gas-phase electron-impact dissociative ionization ZnH(NH2) + e⁻ → NH2⁺ + ZnH + 2e⁻ | PBE0-D3(BJ)//ωB97X-D3(BJ) (remark: not checked against measurements) | thermodynamic threshold energy at 0 K: 14.57 eV
the gas-phase dissociative ionization e⁻ + FeOF2 → FeOF⁺ + F + 2 e⁻ | B2GP-PLYP-D3(BJ)//ωB97X-D3(BJ) (remark: not checked against measurements; spin-contaminated; an electronic state is unsure; a ground state's spin is unsure) | thermodynamic threshold energy at 0 K: 13.74 eV
gas-phase dissociative ionization e⁻ + Hf(NMe2)2(OEt) → Hf(NMe2)2 + OEt⁺ (rearranged) + 2 e⁻ | PBE0-D3(BJ)//ωB97X-D3(BJ) (remark: not checked against measurements) | thermodynamic threshold energy at 0 K: 11.29 eV
the gas-phase dissociative electron attachment e⁻ + triaz → (CH3)2CHNN⁻ (as loosely held pieces) + NiPr, parent molecule: the neutral radical of the 1,3-diisopropyltriazenido ligand | ωB97M-V//ωB97X-D3(BJ) (remark: not checked against measurements) | thermodynamic threshold energy at 0 K: 1.04 eV
gas-phase dissociative electron attachment e⁻ + c-C4H3F5 → C4H2F5⁻ (SMILES FC1[CH]C(F)(F)C1(F)F) + H, parent molecule: 1,1,2,2,3-pentafluorocyclobutane | PBE0-D3(BJ)//ωB97X-D3(BJ) (remark: not checked against measurements) | thermodynamic threshold energy at 0 K: 1.69 eV
gas-phase dissociative ionization e⁻ + Zn(OiPr)2 → Zn(OiPr) + OiPr⁺ (rearranged) + 2 e⁻ | PBE0-D3(BJ)//ωB97X-D3(BJ) (remark: not checked against measurements) | thermodynamic threshold energy at 0 K: 9.12 eV
the gas-phase dissociative ionization e⁻ + GaMe2(NSi2H6) → GaMe(NSi2H6)⁺ + CH3 + 2 e⁻ | CCSD(T)//ωB97X-D3(BJ) (remark: not checked against measurements) | thermodynamic threshold energy at 0 K: 9.54 eV
gas-phase ion-pair formation e⁻ + GeMe3(NHMe) → GeMe3⁻ + NHMe⁺ (rearranged) + e⁻ | B2GP-PLYP-D3(BJ)//ωB97X-D3(BJ) (remark: not checked against measurements) | thermodynamic threshold energy at 0 K: 8.30 eV
gas-phase dissociative electron attachment e⁻ + InCl2(OPh) → InCl2 + OPh⁻ | B2GP-PLYP-D3(BJ)//ωB97X-D3(BJ) (remark: not checked against measurements) | thermodynamic threshold energy at 0 K: 0.02 eV
electron-impact fragmentation of AuF2 gas into the cation AuF⁺ and the atomic anion F⁻ | ωB97M-V//ωB97X-D3(BJ) (remark: not checked against measurements) | thermodynamic threshold energy at 0 K: 10.41 eV
dissociative ionization of gaseous SnBr2I into SnBr2 + I⁺ + 2 e⁻ by electron impact | B2GP-PLYP-D3(BJ)//ωB97X-D3(BJ) (remark: not checked against measurements) | thermodynamic threshold energy at 0 K: 11.13 eV
gas-phase dissociative electron attachment e⁻ + TiCl3(acac) → TiCl2(acac) + Cl⁻, acac: acetylacetonato | B2GP-PLYP-D3(BJ)//ωB97X-D3(BJ) (remark: not checked against measurements) | thermodynamic threshold energy at 0 K: -0.25 eV
dissociative ionization of gaseous GaH(AsH3) into Ga(AsH3) + H⁺ + 2 e⁻ by electron impact | r2SCAN-D4//ωB97X-D3(BJ) (remark: not checked against measurements) | thermodynamic threshold energy at 0 K: 16.31 eV
gas-phase dissociative electron attachment e⁻ + TiMeF → TiMe + F⁻ | PBE0-D3(BJ)//ωB97X-D3(BJ) (remark: not checked against measurements) | thermodynamic threshold energy at 0 K: 3.01 eV
dissociative ionization of gaseous WO2H2 into W(O)H2 + O⁺ + 2 e⁻ by electron impact | B2GP-PLYP-D3(BJ)//ωB97X-D3(BJ) (remark: not checked against measurements) | thermodynamic threshold energy at 0 K: 21.35 eV
the gas-phase dissociative ionization e⁻ + SiMe2(OSiMe3) → SiMe2⁺ + OSiMe3 + 2 e⁻ | B2GP-PLYP-D3(BJ)//ωB97X-D3(BJ) (remark: not checked against measurements) | thermodynamic threshold energy at 0 K: 12.33 eV